Calculations on Ba₃Ti₂Se₆ in I4/mmm with DFT (r2SCAN) (remark: doubtful) yield an electronic density of states near the Fermi level (within about 0.4 eV) of 0.586 states/eV per atom, a spin polarization near the Fermi level of 82.09 % and a maximum site-projected spin moment of 0.768 μB. Calculations on HfNbRuZn in I4/mmm with DFT (r2SCAN) yield an electronic density of states near the Fermi level (within about 0.4 eV) of 0.733 states/eV per atom, a largest normal-mode wavenumber at the simulation cell's Brillouin-zone center of 218.0 cm^-1 and an enthalpy of mixing ΔH_mix from the P4/mmm end members Hf₂RuZn and Nb₂RuZn of 51.13 meV atom⁻¹. With DFT (LDA), we obtain for Ca₂La₄CoNi₃ in Cm an electronic density of states near the Fermi level (within about 0.4 eV) of 0.970 states/eV per atom. Calculations on Mg3Hf3Cu3Zn2In in Imm2 with DFT (r2SCAN) yield an electronic density of states near the Fermi level (within about 0.4 eV) of 0.343 states/eV per atom and an enthalpy of mixing ΔH_mix from the F4̄3m end members MgHfCuZn and MgHfCuIn of -1.142 meV atom⁻¹. Calculations on Ti₃Te₂ in I4/mmm with rVV10 yield an electronic density of states near the Fermi level (within about 0.4 eV) of 0.931 states/eV per atom and a largest normal-mode wavenumber at the simulation cell's Brillouin-zone center of 275.7 cm^-1. With r²SCAN+SOC, we obtain for BaSr₂MgAg₂ in I4mm an electronic density of states near the Fermi level (within about 0.4 eV) of 0.781 states/eV per atom and an enthalpy of mixing ΔH_mix from the P4/mmm end members Ba₃MgAg₂ and Sr₃MgAg₂ of 4.994 meV atom⁻¹. Calculations on Fe₂Al₃ in I4/mmm with AM05 yield an electronic density of states near the Fermi level (within about 0.4 eV) of 0.914 states/eV per atom, a spin polarization near the Fermi level of -13.63 % and a maximum site-projected spin moment of 0.135 μB. Calculations on zirconium monotelluride (ZrTe) in P4/nmm with hybrid DFT (HSE06) yield an electronic density of states near the Fermi level (within about 0.4 eV) of 0.448 states/eV per atom and a largest normal-mode wavenumber at the simulation cell's Brillouin-zone center of 206.2 cm^-1. Calculations on BaNbP₂O₈ in C2/m (+2.25% uniaxial strain along [100]) with DFT-PBEsol (remark: doubtful: a missing or small moment may come from starting with too little spin, or none) yield an electronic density of states near the Fermi level (within about 0.4 eV) of 0.521 states/eV per atom. With MS0, we obtain for molybdenum diarsenide (MoAs₂) in Pa3̄ an electronic density of states near the Fermi level (within about 0.4 eV) of 0.662 states/eV per atom, a spin polarization near the Fermi level of 50.78 % and a maximum site-projected spin moment of 2.143 μB. Calculations on AuIn in P4/nmm with OFR2 yield an electronic density of states near the Fermi level (within about 0.4 eV) of 0.298 states/eV per atom. Calculations on Ti₃AlN in P4/mbm (on the lattice of Ti3GaN) with WC yield an electronic density of states near the Fermi level (within about 0.4 eV) of 0.798 states/eV per atom. With LDA+U+SOC, we obtain for LaYIr₂Al in C2 an electronic density of states near the Fermi level (within about 0.4 eV) of 0.622 states/eV per atom. With DFT-PBEsol, we obtain for MnCoB in Ima2 an electronic density of states near the Fermi level (within about 0.4 eV) of 0.965 states/eV per atom, a spin polarization near the Fermi level of 23.08 %, a polycrystalline shear modulus in the Voigt-Reuss-Hill approximation of 145.9 GPa, a Young's modulus E in the Hill approximation of 372.0 GPa, a largest normal-mode wavenumber at the simulation cell's Brillouin-zone center of 582.7 cm^-1 and a maximum site-projected spin moment of 1.513 μB. With HSE03, we obtain for Y₂ZrScSn₄ in Cm an electronic density of states near the Fermi level (within about 0.4 eV) of 0.419 states/eV per atom, a largest normal-mode wavenumber at the simulation cell's Brillouin-zone center of 208.3 cm^-1 and an enthalpy of mixing ΔH_mix from the Amm2 end members YScSn₂ and YZrSn₂ of -3.270 meV atom⁻¹. Calculations on Ti₃GaN in Pm3̄m with optB88-vdW yield an electronic density of states near the Fermi level (within about 0.4 eV) of 1.115 states/eV per atom. With hybrid DFT (HSE06), we obtain for ordered VSi₀.₅Ge₀.₅ in P2₁ an electronic density of states near the Fermi level (within about 0.4 eV) of 0.370 states/eV per atom, a polycrystalline shear modulus in the Voigt-Reuss-Hill approximation of 72.32 GPa, a Young's modulus E in the Hill approximation of 192.0 GPa, a largest normal-mode wavenumber at the simulation cell's Brillouin-zone center of 459.1 cm^-1, an enthalpy of mixing ΔH_mix from the P213 end members VGe and VSi of 8.808 meV atom⁻¹ and a VRH Poisson's ratio of 0.328. With DFT (r2SCAN), we obtain for In₂Ga₄AsP₃Bi₂ in C2 an electronic density of states near the Fermi level (within about 0.4 eV) of 0.075 states/eV per atom and a largest normal-mode wavenumber at the simulation cell's Brillouin-zone center of 326.0 cm^-1. With r²SCAN+rVV10, we obtain for Hf₂ZrTa₃Ti₆ in Cmmm (on the lattice of Hf2ZrTa3Mn6) an electronic density of states near the Fermi level (within about 0.4 eV) of 1.302 states/eV per atom. Calculations on Cu₃ZnO₄ in P4̄3m with hybrid DFT (HSE06) yield an electronic density of states near the Fermi level (within about 0.4 eV) of 0.515 states/eV per atom and a largest normal-mode wavenumber at the simulation cell's Brillouin-zone center of 542.5 cm^-1. Calculations on MgTiRuIr in Imm2 with DFT-PBEsol yield an electronic density of states near the Fermi level (within about 0.4 eV) of 0.680 states/eV per atom. With optB86b-vdW, we obtain for Rh3Cu6InSn2 in C2/m (+1.5% shear strain between [010] and [100]) an electronic density of states near the Fermi level (within about 0.4 eV) of 0.380 states/eV per atom. With DFT (LDA), we obtain for HfTi₂Pt₉ in P3̄m1 an electronic density of states near the Fermi level (within about 0.4 eV) of 0.625 states/eV per atom. With DFT-PBEsol, we obtain for Y₄HfZrN₆ in C2/m an electronic density of states near the Fermi level (within about 0.4 eV) of 0.187 states/eV per atom, a polycrystalline shear modulus in the Voigt-Reuss-Hill approximation of 149.9 GPa, a Young's modulus E in the Hill approximation of 361.1 GPa, a largest normal-mode wavenumber at the simulation cell's Brillouin-zone center of 568.8 cm^-1, an enthalpy of mixing ΔH_mix from the Immm end members Y₂HfN₃ and Y₂ZrN₃ of -0.526 meV atom⁻¹ and a VRH Poisson's ratio of 0.205.